Relaxed structures from a DFT study of Sb on B's site at the coherent twin boundary on (111) in BP (F-43m); a rotation twin

They can include metastable forms, forms that only their symmetry keeps from distorting, and reference structures, such as a clean host or a free molecule. Many lattices were held, and may come from another functional. Learned potentials proposed many of the starting structures, and made any amorphous part.

A periodic cell with the fault and a point defect at one site (167 B, 168 P and 1 Sb atoms), relaxed in r2SCAN:
336
Lattice="9.6139 -5.5506 0 0 11.1011 0 0 0 36.678" pbc="T T T"
P 7.978 -2.753 1.882
P 3.212 -0.003 1.927
P 6.411 0.007 1.923
P 9.61 -0.002 1.923
P 1.604 2.782 1.927
P 4.842 2.795 1.885
P 8.018 2.774 1.924
P 3.211 5.548 1.923
P 9.612 5.549 1.93
P 6.412 5.556 1.924
P 1.605 8.285 1.882
P 4.804 8.324 1.923
B 9.57 -3.671 2.511
B 3.248 1.875 2.516
B 1.605 10.123 2.511
B 4.813 -0.927 2.583
B 8.005 -0.917 2.577
B 9.613 1.841 2.578
B 6.419 1.854 2.577
B 1.603 4.632 2.583
B 4.816 4.632 2.577
B 8.009 4.624 2.584
B 3.209 7.391 2.577
B 6.401 7.404 2.578
P 9.229 -3.47 4.405
P 3.555 2.052 4.421
P 1.609 9.731 4.406
P 4.81 -0.927 4.55
P 7.974 -0.886 4.548
P 9.597 1.802 4.55
P 6.455 1.861 4.548
P 1.602 4.63 4.549
P 8.012 4.626 4.55
P 4.839 4.661 4.548
P 3.219 7.35 4.549
P 6.359 7.411 4.55
Sb 1.578 0.913 5.125
B 6.401 -1.846 5.21
B 9.57 -1.767 5.214
B 4.891 0.92 5.213
B 8.006 0.926 5.211
B 9.567 3.625 5.213
B 6.415 3.705 5.208
B 3.242 3.776 5.213
B 1.602 6.467 5.21
B 4.804 6.471 5.211
B 7.922 6.474 5.213
B 3.254 9.173 5.214
P 6.401 -1.848 7.175
P 9.601 -1.843 7.18
P 4.814 0.93 7.18
P 8.008 0.925 7.174
P 3.211 3.705 7.18
P 6.412 3.702 7.174
P 9.612 3.688 7.18
P 1.599 6.468 7.175
P 4.804 6.474 7.174
P 8 6.481 7.18
P 3.204 9.238 7.18
P 1.6 0.924 7.505
B 8.002 -2.773 7.837
B 6.409 0 7.838
B 9.607 0.003 7.838
B 4.81 2.778 7.837
B 8.008 2.771 7.837
B 3.204 5.551 7.837
B 6.402 5.55 7.837
B 1.599 8.318 7.837
B 4.806 8.32 7.838
B 3.241 -0.024 7.886
B 1.599 2.82 7.886
B 9.572 5.527 7.887
P 8.008 -2.776 9.826
P 6.41 -0.003 9.825
P 9.609 0.003 9.825
P 4.803 2.774 9.825
P 8.005 2.771 9.824
P 6.402 5.548 9.824
P 3.202 5.553 9.824
P 1.599 8.324 9.826
P 4.807 8.321 9.824
P 3.225 -0.016 9.863
P 1.598 2.802 9.864
P 9.587 5.535 9.864
B 6.407 -1.852 10.485
B 9.602 -1.841 10.498
B 1.599 0.924 10.488
B 4.816 0.926 10.497
B 8.008 0.924 10.484
B 3.209 3.709 10.497
B 6.405 3.698 10.484
B 9.606 3.687 10.497
B 1.599 6.475 10.485
B 4.804 6.474 10.484
B 7.996 6.476 10.497
B 3.207 9.237 10.497
P 6.407 -1.851 12.445
P 1.6 0.924 12.45
P 8.009 0.924 12.445
P 6.407 3.699 12.445
P 1.6 6.474 12.445
P 4.805 6.474 12.445
P 9.607 -1.847 12.452
P 4.81 0.926 12.452
P 3.207 3.703 12.452
P 9.611 3.694 12.452
P 8.004 6.477 12.452
P 3.204 9.244 12.452
B 9.61 -3.7 13.099
B 4.806 -0.927 13.099
B 8.007 -0.924 13.101
B 9.612 1.846 13.101
B 3.205 1.85 13.099
B 6.41 1.851 13.101
B 1.6 4.625 13.099
B 4.808 4.626 13.101
B 8.009 4.624 13.099
B 3.203 7.396 13.102
B 6.405 7.401 13.101
B 1.6 10.172 13.099
P 9.612 -3.701 15.059
P 4.806 -0.926 15.06
P 8.009 -0.925 15.061
P 3.204 1.85 15.059
P 9.613 1.848 15.06
P 6.409 1.85 15.06
P 1.601 4.625 15.06
P 4.807 4.625 15.06
P 8.01 4.625 15.059
P 3.203 7.398 15.061
P 6.407 7.401 15.06
P 1.601 10.175 15.059
B 8.01 -2.776 15.711
B 3.204 -0.001 15.711
B 6.408 0 15.713
B 9.612 -0.001 15.713
B 1.601 2.774 15.711
B 4.807 2.775 15.712
B 8.011 2.775 15.712
B 3.204 5.549 15.713
B 9.613 5.55 15.711
B 6.409 5.55 15.712
B 1.601 8.324 15.712
B 4.805 8.325 15.713
P 4.807 -2.776 17.672
P 8.011 -2.776 17.672
P 0 0 17.671
P 3.205 -0.001 17.671
P 6.409 0 17.672
P 1.602 2.775 17.671
P 4.807 2.775 17.672
P 8.012 2.775 17.672
P 0 5.55 17.672
P 3.205 5.55 17.672
P 6.409 5.55 17.672
P 1.602 8.325 17.672
B 8.012 -4.626 18.324
B 3.205 -1.851 18.324
B 6.409 -1.851 18.324
B 1.603 0.924 18.324
B 4.807 0.925 18.324
B 8.012 0.925 18.324
B 0 3.7 18.324
B 3.205 3.699 18.324
B 6.41 3.7 18.324
B 1.602 6.475 18.324
B 4.807 6.475 18.324
B 0 9.251 18.324
P 8.013 -4.626 20.284
P 3.206 -1.851 20.284
P 6.411 -1.851 20.284
P 1.604 0.924 20.284
P 4.808 0.924 20.284
P 8.013 0.924 20.284
P 0.002 3.7 20.284
P 3.206 3.7 20.284
P 6.411 3.7 20.284
P 1.604 6.475 20.284
P 4.809 6.475 20.284
P 0.002 9.25 20.284
B 6.411 -3.701 20.936
B 1.604 -0.926 20.936
B 4.809 -0.926 20.936
B 8.013 -0.926 20.936
B 0.002 1.849 20.936
B 3.206 1.849 20.936
B 6.411 1.85 20.936
B 1.604 4.625 20.936
B 4.809 4.625 20.936
B 8.013 4.625 20.936
B 0.002 7.4 20.936
B 3.206 7.4 20.936
P 6.412 -3.701 22.896
P 1.605 -0.926 22.896
P 4.81 -0.926 22.896
P 8.014 -0.926 22.896
P 0.003 1.849 22.896
P 3.207 1.85 22.896
P 6.412 1.85 22.895
P 1.605 4.625 22.896
P 4.809 4.625 22.896
P 8.014 4.625 22.896
P 0.003 7.4 22.896
P 3.207 7.4 22.895
B 4.81 -2.776 23.548
B 8.014 -2.776 23.548
B 0.003 -0.001 23.548
B 3.207 -0.001 23.547
B 6.412 -0.001 23.548
B 1.605 2.775 23.548
B 4.81 2.775 23.548
B 8.014 2.775 23.548
B 0.003 5.55 23.548
B 6.412 5.55 23.548
B 3.207 5.55 23.548
B 1.605 8.325 23.548
P 4.81 -2.775 25.506
P 8.015 -2.775 25.506
P 0.003 0 25.506
P 3.208 0 25.506
P 6.413 0 25.506
P 1.606 2.775 25.506
P 4.81 2.775 25.506
P 8.015 2.775 25.506
P 0.003 5.55 25.506
P 3.208 5.55 25.506
P 6.413 5.55 25.506
P 1.606 8.326 25.506
B 8.015 -4.626 26.16
B 3.208 -1.85 26.16
B 6.413 -1.85 26.16
B 1.606 0.925 26.159
B 4.81 0.925 26.16
B 8.015 0.925 26.16
B 0.004 3.7 26.16
B 3.208 3.7 26.16
B 6.413 3.7 26.16
B 1.606 6.475 26.16
B 4.81 6.476 26.159
B 0.003 9.251 26.16
P 8.016 -4.625 28.143
P 3.208 -1.85 28.143
P 6.413 -1.85 28.143
P 1.606 0.925 28.141
P 4.811 0.926 28.143
P 8.016 0.926 28.142
P 0.004 3.701 28.143
P 3.209 3.701 28.143
P 6.413 3.701 28.143
P 1.606 6.476 28.143
P 4.811 6.476 28.142
P 0.004 9.251 28.143
B 4.811 -2.775 28.8
B 8.016 -2.775 28.801
B 0.005 0.001 28.799
B 3.208 0.001 28.8
B 6.414 0.001 28.8
B 1.607 2.775 28.799
B 4.811 2.776 28.801
B 8.016 2.776 28.8
B 0.004 5.551 28.8
B 3.209 5.551 28.8
B 6.413 5.551 28.8
B 1.606 8.326 28.801
P 4.811 -2.774 30.757
P 8.016 -2.774 30.758
P 0.005 0.002 30.756
P 3.208 0.002 30.756
P 6.414 0.001 30.757
P 1.607 2.775 30.756
P 4.811 2.776 30.758
P 8.016 2.777 30.757
P 0.004 5.552 30.757
P 3.209 5.551 30.757
P 6.414 5.552 30.757
P 1.607 8.327 30.758
B 6.413 -3.699 31.41
B 1.607 -0.923 31.41
B 4.81 -0.923 31.406
B 8.016 -0.923 31.41
B 0.005 1.851 31.41
B 3.209 1.851 31.41
B 6.414 1.851 31.41
B 1.607 4.625 31.406
B 4.812 4.627 31.41
B 8.017 4.628 31.406
B 0.004 7.402 31.41
B 3.209 7.402 31.41
P 6.413 -3.698 33.37
P 1.607 -0.923 33.371
P 4.808 -0.922 33.364
P 8.015 -0.923 33.37
P 0.005 1.851 33.371
P 3.209 1.851 33.371
P 6.415 1.852 33.37
P 1.607 4.623 33.364
P 4.812 4.627 33.37
P 8.019 4.628 33.365
P 0.005 7.401 33.37
P 3.209 7.401 33.37
B 8.016 -4.624 34.022
B 3.209 -1.848 34.021
B 6.407 -1.845 34.015
B 1.607 0.927 34.027
B 4.811 0.927 34.021
B 8.016 0.927 34.024
B 0.005 3.702 34.021
B 3.209 3.702 34.021
B 6.42 3.705 34.016
B 1.607 6.47 34.015
B 4.812 6.477 34.024
B 0.004 9.253 34.022
P 8.013 -4.622 35.983
P 3.208 -1.852 35.982
P 6.401 -1.842 35.97
P 1.606 0.926 35.992
P 4.813 0.928 35.982
P 8.015 0.926 35.987
P 0.001 3.703 35.981
P 3.211 3.703 35.982
P 6.424 3.708 35.972
P 1.606 6.463 35.97
P 4.811 6.477 35.986
P 0.005 9.249 35.983
B 4.808 -2.773 36.637
B 7.996 -2.763 36.61
B 0.003 0.001 36.643
B 3.209 0.001 36.64
B 6.411 0.003 36.637
B 1.606 2.778 36.64
B 4.827 2.787 36.613
B 8.018 2.778 36.638
B 0.003 5.549 36.637
B 3.209 5.549 36.637
B 6.415 5.553 36.638
B 1.607 8.306 36.61

A periodic cell with the fault and a point defect at one site (167 B, 168 P and 1 Sb atoms), relaxed in r2SCAN:
336
Lattice="9.6139 -5.5506 0 0 11.1011 0 0 0 36.678" pbc="T T T"
P 9.613 -5.551 1.926
P 4.805 -2.775 1.924
P 8.011 -2.775 1.924
P 3.203 0 1.927
P 6.408 0 1.926
P 1.601 2.775 1.927
P 4.806 2.775 1.927
P 8.01 2.775 1.924
P 6.408 5.55 1.924
P -0.001 5.55 1.924
P 3.203 5.551 1.926
P 1.601 8.327 1.924
B 6.408 -3.701 2.573
B 1.601 -0.925 2.579
B 4.806 -0.925 2.579
B 8.011 -0.926 2.577
B -0.001 1.85 2.579
B 3.204 1.85 2.58
B 6.408 1.85 2.579
B 9.613 1.85 2.573
B 1.601 4.625 2.579
B 4.806 4.625 2.579
B 8.01 4.625 2.577
B 3.203 7.402 2.577
P 9.612 -3.701 4.539
P 4.805 -0.926 4.539
P 8.011 -0.927 4.536
P 3.203 1.849 4.54
P 6.408 1.849 4.539
P 9.612 1.849 4.529
P 1.601 4.625 4.539
P 4.805 4.625 4.539
P 8.009 4.624 4.537
P 3.203 7.401 4.536
P 6.407 7.4 4.529
P 1.6 10.175 4.539
B 6.409 -1.855 5.185
B 9.612 -1.851 5.191
B 1.6 0.924 5.193
B 4.805 0.924 5.193
B 8.014 0.925 5.185
B 3.203 3.7 5.193
B 6.407 3.699 5.192
B 9.611 3.696 5.185
B 1.598 6.478 5.185
B 4.808 6.478 5.185
B 8.006 6.476 5.185
B 3.203 9.25 5.191
P 6.411 -1.859 7.141
P 8.017 0.922 7.142
P 9.607 3.692 7.142
P 1.597 6.481 7.141
P 4.808 6.481 7.142
P 8.001 6.473 7.142
P 9.611 -1.852 7.151
P 1.596 0.921 7.154
P 4.809 0.921 7.154
P 3.202 3.703 7.154
P 6.407 3.698 7.152
P 3.202 9.249 7.151
B 4.807 -2.774 7.805
B 8.011 -2.781 7.805
B 3.202 -0.004 7.808
B 6.425 -0.013 7.782
B 1.598 2.774 7.807
B 4.806 2.774 7.809
B 8.007 2.769 7.806
B 0.002 5.549 7.805
B 6.402 5.549 7.806
B 9.594 5.538 7.784
B 3.202 5.57 7.782
B 1.597 8.327 7.805
P 4.811 -2.774 9.792
P 8.009 -2.785 9.792
P 3.202 -0.008 9.794
P 6.44 -0.022 9.751
P 1.595 2.776 9.794
P 4.808 2.775 9.796
P 8.009 2.767 9.793
P 9.579 5.53 9.753
P 0.004 5.552 9.792
P 3.202 5.587 9.751
P 6.401 5.552 9.793
P 1.594 8.327 9.792
B 1.561 0.901 10.39
B 4.845 0.898 10.388
B 3.201 3.746 10.387
B 6.415 -1.86 10.452
B 9.608 -1.85 10.456
B 8.019 0.92 10.453
B 6.41 3.7 10.457
B 9.604 3.692 10.453
B 1.598 6.484 10.452
B 4.807 6.484 10.453
B 8 6.471 10.453
B 3.203 9.244 10.456
P 1.258 0.726 12.289
P 5.168 0.708 12.281
P 3.198 4.121 12.28
P 6.442 -1.887 12.422
P 9.61 -1.851 12.422
P 8.057 0.914 12.424
P 6.407 3.699 12.422
P 9.581 3.665 12.423
P 1.588 6.522 12.422
P 4.82 6.52 12.424
P 7.965 6.464 12.423
P 3.202 9.247 12.422
B 6.411 -3.701 13.085
B 9.531 -3.698 13.086
B 4.846 -1.004 13.086
B 8.017 -0.93 13.085
B 6.492 1.85 13.086
Sb 3.218 1.857 13.07
B 8.003 4.62 13.083
B 1.554 4.698 13.086
B 4.849 4.697 13.086
B 0.001 7.402 13.085
B 3.203 7.407 13.085
B 1.563 10.102 13.085
P 6.41 -3.702 15.053
P 9.606 -3.704 15.056
P 4.814 -0.934 15.055
P 8.018 -0.929 15.051
P 6.418 1.846 15.055
P 1.599 4.635 15.056
P 4.808 4.634 15.055
P 8.006 4.622 15.051
P 0 7.401 15.053
P 3.206 7.407 15.051
P 1.595 10.17 15.055
P 3.205 1.849 15.467
B 8.01 -2.775 15.712
B 6.415 -0.003 15.71
B 9.612 0.003 15.712
B 8.015 2.775 15.712
B 9.609 5.547 15.71
B 3.205 5.557 15.71
B 6.411 5.552 15.712
B 1.602 8.324 15.712
B 4.809 8.321 15.712
B 3.206 -0.055 15.771
B 1.556 2.803 15.771
B 4.855 2.802 15.772
P 8.01 -2.773 17.679
P 3.206 -0.031 17.72
P 6.413 -0.001 17.676
P 9.612 0.003 17.679
P 1.577 2.792 17.72
P 4.835 2.791 17.72
P 8.016 2.777 17.679
P 9.612 5.549 17.676
P 3.206 5.555 17.676
P 6.413 5.553 17.679
P 1.603 8.323 17.679
P 4.809 8.322 17.679
B 8.013 -4.624 18.33
B 6.409 -1.85 18.33
B 1.597 0.922 18.338
B 4.814 0.922 18.338
B 8.012 0.927 18.33
B 3.205 3.709 18.338
B 1.602 6.475 18.33
B 4.809 6.475 18.33
B 0.002 9.251 18.33
B 9.595 -1.837 18.358
B 6.43 3.712 18.358
B 3.206 9.228 18.358
P 8.013 -4.624 20.294
P 6.41 -1.849 20.294
P 9.606 -1.843 20.308
P 1.6 0.924 20.299
P 4.811 0.924 20.299
P 8.012 0.927 20.294
P 3.206 3.705 20.299
P 6.42 3.707 20.309
P 1.603 6.476 20.294
P 4.809 6.476 20.294
P 3.206 9.241 20.308
P 0.002 9.252 20.294
B 6.411 -3.699 20.946
B 3.206 1.851 20.946
B 0.001 7.402 20.946
B 9.612 -3.698 20.95
B 1.604 -0.927 20.95
B 4.808 -0.927 20.951
B 8.007 -0.921 20.955
B 6.413 1.853 20.951
B 1.601 4.628 20.95
B 4.811 4.628 20.951
B 8.018 4.63 20.955
B 3.206 7.395 20.955
P 6.41 -3.699 22.907
P 1.603 -0.924 22.91
P 4.808 -0.924 22.91
P 8.009 -0.921 22.912
P 0 1.852 22.91
P 3.205 1.852 22.907
P 6.411 1.852 22.91
P 1.603 4.628 22.91
P 4.808 4.628 22.91
P 8.016 4.629 22.912
P 0.001 7.403 22.907
P 3.206 7.399 22.913
B 4.808 -2.775 23.561
B 8.011 -2.773 23.561
B 0.002 0.003 23.564
B 3.205 0.002 23.56
B 6.409 0.002 23.564
B 1.603 2.777 23.56
B 4.808 2.777 23.56
B 8.013 2.778 23.561
B 0 5.553 23.561
B 3.205 5.551 23.565
B 6.411 5.553 23.561
B 1.603 8.326 23.561
P 4.807 -2.774 25.52
P 8.011 -2.773 25.52
P 0.001 0.002 25.521
P 3.205 0.002 25.519
P 6.409 0.003 25.521
P 1.603 2.777 25.519
P 4.807 2.777 25.519
P 8.012 2.777 25.52
P 0 5.553 25.52
P 3.205 5.552 25.521
P 6.41 5.553 25.52
P 1.603 8.327 25.52
B 8.012 -4.623 26.174
B 3.205 -1.848 26.173
B 6.409 -1.848 26.174
B 1.603 0.927 26.174
B 4.807 0.927 26.174
B 8.012 0.927 26.174
B 0 3.702 26.173
B 3.205 3.702 26.174
B 6.409 3.702 26.173
B 1.602 6.477 26.174
B 4.807 6.477 26.174
B 0 9.253 26.174
P 8.011 -4.624 28.156
P 3.204 -1.849 28.156
P 6.409 -1.849 28.156
P 1.602 0.927 28.156
P 4.806 0.927 28.156
P 8.011 0.927 28.156
P 0 3.702 28.156
P 3.204 3.702 28.156
P 6.409 3.702 28.156
P 1.602 6.477 28.156
P 4.807 6.477 28.156
P 0 9.252 28.156
B 4.807 -2.774 28.813
B 8.011 -2.774 28.813
B 0 0.002 28.813
B 3.204 0.002 28.814
B 6.409 0.002 28.813
B 1.602 2.777 28.814
B 4.807 2.777 28.814
B 8.011 2.777 28.813
B 0 5.552 28.813
B 3.204 5.552 28.813
B 6.409 5.552 28.813
B 1.602 8.327 28.813
P 4.806 -2.774 30.77
P 8.011 -2.774 30.77
P -0.001 0.001 30.77
P 3.204 0.001 30.77
P 6.409 0.002 30.77
P 1.602 2.777 30.77
P 4.806 2.777 30.77
P 8.011 2.777 30.77
P -0.001 5.552 30.77
P 3.204 5.552 30.77
P 6.409 5.552 30.77
P 1.602 8.327 30.77
B 6.409 -3.699 31.422
B 1.602 -0.924 31.422
B 4.807 -0.924 31.422
B 8.011 -0.924 31.422
B -0.001 1.851 31.422
B 3.204 1.852 31.422
B 6.409 1.852 31.422
B 1.602 4.627 31.422
B 4.806 4.627 31.422
B 8.011 4.627 31.422
B -0.001 7.402 31.422
B 3.204 7.402 31.422
P 6.408 -3.699 33.381
P 1.601 -0.924 33.381
P 4.806 -0.924 33.381
P 8.011 -0.924 33.381
P -0.001 1.851 33.381
P 3.204 1.851 33.381
P 6.409 1.851 33.381
P 1.602 4.627 33.381
P 4.806 4.627 33.381
P 8.011 4.627 33.381
P -0.001 7.402 33.381
P 3.204 7.402 33.381
B 8.011 -4.624 34.033
B 3.204 -1.849 34.033
B 6.409 -1.849 34.033
B 1.602 0.926 34.033
B 4.806 0.926 34.033
B 8.011 0.926 34.033
B 0 3.701 34.033
B 3.204 3.701 34.033
B 6.408 3.701 34.033
B 1.602 6.477 34.033
B 4.806 6.477 34.033
B -0.001 9.252 34.033
P 8.011 -4.625 35.992
P 3.204 -1.849 35.992
P 6.409 -1.849 35.992
P 1.601 0.926 35.993
P 4.806 0.926 35.993
P 8.011 0.925 35.992
P 0 3.701 35.992
P 3.204 3.701 35.993
P 6.408 3.701 35.991
P 9.613 3.701 35.992
P 1.602 6.477 35.992
P 4.806 6.476 35.992
B 4.806 -2.774 36.643
B 8.011 -2.775 36.644
B -0.001 0.001 36.645
B 3.204 0.001 36.645
B 6.409 0.001 36.645
B 1.602 2.776 36.645
B 4.806 2.776 36.645
B 8.01 2.776 36.643
B 0 5.551 36.644
B 3.204 5.551 36.645
B 6.408 5.55 36.644
B 1.602 8.327 36.644

A periodic cell with the fault and a point defect at one site (167 B, 168 P and 1 Sb atoms), relaxed in r2SCAN:
336
Lattice="9.6139 -5.5506 0 0 11.1011 0 0 0 36.678" pbc="T T T"
P 8.012 -2.777 1.93
P 3.204 -0.002 1.93
P 6.409 -0.002 1.929
P 1.602 2.774 1.93
P 4.806 2.774 1.929
P 8.011 2.774 1.93
P 0 5.549 1.929
P 3.204 5.549 1.929
P 6.409 5.549 1.93
P 1.602 8.324 1.93
P 4.807 8.324 1.929
P 0 11.1 1.93
B 4.807 -0.927 2.581
B 8.012 -0.926 2.581
B 0 1.849 2.582
B 3.204 1.848 2.582
B 6.409 1.849 2.581
B 1.602 4.624 2.581
B 4.807 4.624 2.581
B 8.011 4.624 2.582
B 0 7.4 2.582
B 3.205 7.399 2.581
B 6.409 7.399 2.582
B 1.602 10.175 2.582
P 9.613 -3.702 4.541
P 4.806 -0.927 4.54
P 8.011 -0.927 4.54
P 3.203 1.848 4.541
P 6.408 1.848 4.539
P 9.613 1.849 4.541
P 1.601 4.624 4.54
P 4.806 4.623 4.54
P 8.01 4.624 4.541
P 3.204 7.399 4.54
P 6.409 7.399 4.541
P 1.601 10.174 4.541
B 6.409 -1.851 5.191
B 9.613 -1.852 5.192
B 1.601 0.923 5.194
B 4.806 0.922 5.191
B 8.009 0.924 5.191
B 3.202 3.699 5.191
B 6.408 3.698 5.192
B 9.613 3.699 5.193
B 1.602 6.474 5.191
B 4.806 6.472 5.191
B 8.011 6.473 5.194
B 3.204 9.249 5.192
P 6.409 -1.852 7.149
P 4.805 0.921 7.149
P 8.008 0.924 7.149
P 3.201 3.698 7.149
P 1.602 6.475 7.149
P 4.806 6.471 7.149
P 9.612 -1.851 7.151
P 1.6 0.923 7.153
P 6.406 3.697 7.15
P 9.612 3.699 7.152
P 8.01 6.473 7.152
P 3.204 9.248 7.151
B 8.01 -2.777 7.804
B 3.203 -0.003 7.804
B 6.407 -0.002 7.806
B 9.612 0.004 7.798
B 1.6 2.773 7.805
B 4.8 2.77 7.799
B 8.009 2.773 7.804
B 3.203 5.548 7.806
B 6.407 5.547 7.804
B 9.612 5.548 7.81
B 1.601 8.324 7.804
B 4.81 8.32 7.798
P 8.01 -2.774 9.787
P 3.205 -0.005 9.788
P 6.407 -0.003 9.791
P 9.611 0.01 9.776
P 1.599 2.777 9.788
P 4.793 2.766 9.778
P 8.005 2.771 9.787
P 3.202 5.548 9.791
P 6.404 5.545 9.787
P 9.611 5.548 9.795
P 1.604 8.322 9.787
P 4.816 8.317 9.777
B 6.409 -1.854 10.448
B 9.611 -1.832 10.423
B 1.601 0.923 10.45
B 4.803 0.92 10.449
B 8.008 0.925 10.448
B 3.199 3.697 10.449
B 6.389 3.688 10.424
B 9.611 3.695 10.448
B 1.601 6.476 10.448
B 4.806 6.471 10.448
B 8.007 6.474 10.448
B 3.22 9.237 10.423
P 6.412 -1.85 12.409
P 9.612 -1.817 12.37
P 1.605 0.925 12.41
P 4.805 0.918 12.41
P 8.005 0.925 12.409
P 3.199 3.7 12.41
P 6.377 3.681 12.372
P 9.612 3.691 12.409
P 1.605 6.476 12.409
P 4.805 6.468 12.409
P 8.004 6.476 12.409
P 3.234 9.23 12.37
B 9.611 -3.657 12.998
B 7.972 4.601 12.999
B 1.64 10.149 12.998
B 4.814 -0.93 13.066
B 8.007 -0.919 13.065
B 3.206 1.849 13.07
B 6.401 1.842 13.066
B 9.612 1.843 13.069
B 1.603 4.631 13.066
B 4.797 4.621 13.066
B 3.209 7.392 13.065
B 6.404 7.401 13.069
P 9.609 -3.288 14.894
P 7.671 4.427 14.9
P 1.958 9.963 14.894
P 4.853 -0.937 15.039
P 7.997 -0.881 15.038
P 3.203 1.847 15.038
P 6.378 1.814 15.038
P 4.762 4.613 15.038
P 1.616 4.668 15.039
P -0.001 7.397 15.038
P 3.237 7.364 15.038
P 6.407 7.399 15.038
B 7.965 -2.705 15.703
Sb 0.011 0.005 15.698
B 3.286 -0.001 15.702
B 6.411 0 15.703
B 7.974 2.702 15.702
B 1.644 2.844 15.703
B 4.8 2.769 15.7
B 3.207 5.549 15.703
B 0 5.557 15.701
B 6.328 5.552 15.702
B 1.641 8.248 15.703
B 4.813 8.32 15.701
P 4.814 -2.78 17.668
P 8.01 -2.767 17.673
P 3.213 -0.005 17.673
P 6.41 -0.001 17.671
P 1.604 2.782 17.673
P 4.803 2.771 17.668
P 8.006 2.769 17.673
P 3.206 5.549 17.671
P 6.403 5.546 17.673
P 0.002 5.556 17.667
P 1.61 8.318 17.673
P 0.001 -0.001 18.098
B 3.211 -1.855 18.328
B 6.408 -1.848 18.33
B 4.811 0.924 18.329
B 8.012 0.922 18.329
B 0.001 3.705 18.328
B 3.208 3.701 18.329
B 6.406 3.696 18.328
B 1.605 6.471 18.33
B 4.806 6.475 18.329
B 7.965 -4.599 18.392
B 1.651 0.951 18.393
B 0.002 9.194 18.392
P 7.986 -4.61 20.34
P 3.21 -1.853 20.294
P 6.409 -1.849 20.297
P 1.632 0.94 20.34
P 4.812 0.926 20.297
P 8.014 0.921 20.297
P 0.002 3.703 20.294
P 3.21 3.702 20.297
P 6.409 3.698 20.293
P 1.605 6.471 20.297
P 4.806 6.476 20.297
P 0.003 9.218 20.339
B 4.809 -0.924 20.948
B 8.013 -0.927 20.948
B 6.413 1.849 20.948
B 1.606 4.624 20.948
B 4.81 4.626 20.948
B 3.205 7.4 20.948
B 6.391 -3.689 20.977
B 1.611 -0.93 20.957
B 0.002 1.857 20.957
B 3.227 1.861 20.977
B 8.008 4.621 20.956
B 0.003 7.376 20.977
P 6.402 -3.695 22.927
P 1.608 -0.927 22.917
P 4.809 -0.925 22.912
P 8.014 -0.926 22.911
P 0.003 1.854 22.917
P 3.217 1.856 22.927
P 6.413 1.85 22.911
P 1.605 4.624 22.912
P 4.81 4.626 22.911
P 8.011 4.623 22.917
P 0.003 7.389 22.926
P 3.206 7.401 22.911
B 4.803 -2.772 23.573
B 8.012 -2.774 23.568
B 0.003 0 23.564
B 3.21 0.001 23.568
B 6.412 0 23.564
B 1.608 2.776 23.568
B 4.816 2.778 23.573
B 8.014 2.772 23.568
B 0.003 5.543 23.573
B 3.207 5.55 23.564
B 6.409 5.552 23.568
B 1.605 8.323 23.568
P 4.806 -2.773 25.529
P 8.014 -2.775 25.526
P 0.003 0 25.523
P 3.208 0 25.526
P 6.412 0 25.523
P 1.605 2.776 25.526
P 4.813 2.777 25.528
P 8.014 2.774 25.526
P 0.003 5.546 25.529
P 3.207 5.55 25.523
P 6.411 5.551 25.526
P 1.605 8.325 25.526
B 8.014 -4.626 26.178
B 3.206 -1.85 26.182
B 6.411 -1.85 26.179
B 1.605 0.925 26.178
B 4.81 0.925 26.179
B 8.014 0.924 26.179
B 0.002 3.698 26.182
B 3.208 3.701 26.179
B 6.413 3.701 26.182
B 1.605 6.474 26.179
B 4.808 6.476 26.179
B 0.002 9.25 26.178
P 8.014 -4.626 28.161
P 3.206 -1.85 28.163
P 6.411 -1.85 28.161
P 1.604 0.925 28.161
P 4.809 0.925 28.162
P 8.013 0.924 28.162
P 0.002 3.699 28.163
P 3.207 3.7 28.162
P 6.412 3.7 28.163
P 1.604 6.475 28.162
P 4.809 6.475 28.162
P 0.002 9.25 28.161
B 4.809 -2.776 28.819
B 8.013 -2.776 28.819
B 0.002 -0.001 28.818
B 3.207 0 28.819
B 6.411 -0.001 28.819
B 1.605 2.774 28.819
B 4.809 2.775 28.819
B 8.014 2.775 28.819
B 0.002 5.55 28.819
B 3.207 5.55 28.819
B 6.411 5.551 28.819
B 1.604 8.325 28.819
P 4.808 -2.776 30.775
P 8.013 -2.776 30.775
P 0.002 -0.001 30.775
P 3.206 -0.001 30.775
P 6.411 -0.001 30.775
P 1.604 2.774 30.775
P 4.809 2.775 30.775
P 8.013 2.774 30.775
P 0.002 5.55 30.775
P 3.206 5.55 30.775
P 6.411 5.55 30.775
P 1.603 8.325 30.775
B 6.411 -3.701 31.427
B 1.604 -0.926 31.426
B 4.809 -0.926 31.427
B 8.013 -0.926 31.427
B 0.002 1.849 31.426
B 3.206 1.849 31.427
B 6.411 1.849 31.427
B 1.604 4.625 31.427
B 4.809 4.625 31.427
B 8.013 4.625 31.426
B 0.002 7.4 31.427
B 3.206 7.4 31.427
P 6.41 -3.701 33.386
P 1.603 -0.926 33.386
P 4.808 -0.926 33.386
P 8.013 -0.926 33.385
P 0.001 1.849 33.386
P 3.206 1.849 33.386
P 6.41 1.849 33.386
P 1.603 4.624 33.386
P 4.808 4.625 33.386
P 8.013 4.625 33.385
P 0.001 7.4 33.386
P 3.206 7.4 33.386
B 8.013 -4.626 34.037
B 3.206 -1.851 34.038
B 6.41 -1.851 34.037
B 1.604 0.924 34.038
B 4.808 0.924 34.038
B 8.013 0.924 34.037
B 0.001 3.699 34.037
B 3.206 3.7 34.037
B 6.41 3.7 34.037
B 1.603 6.475 34.037
B 4.808 6.475 34.038
B 0.001 9.25 34.037
P 8.012 -4.627 35.997
P 6.41 -1.851 35.996
P 1.603 0.924 35.997
P 4.807 0.924 35.997
P 8.012 0.924 35.996
P 0.001 3.699 35.997
P 3.205 3.699 35.996
P 6.41 3.699 35.997
P 1.603 6.474 35.996
P 4.807 6.474 35.997
P 0.001 9.25 35.997
P 3.205 9.25 35.997
B 4.808 -2.777 36.648
B 8.012 -2.776 36.648
B 0.001 -0.001 36.649
B 3.205 -0.001 36.648
B 6.41 -0.001 36.648
B 1.603 2.774 36.648
B 4.807 2.774 36.648
B 8.012 2.774 36.648
B 0 5.55 36.648
B 3.205 5.549 36.648
B 6.41 5.55 36.648
B 1.603 8.325 36.648
